{"formula": "CuSn3O4", "sg": "P4mm", "case": "-0.8% biaxial strain in the (001) plane", "xc": "r2SCAN+D3(BJ)", "out-of-plane strain ε⊥ for the (001) orientation [%]": 0.782}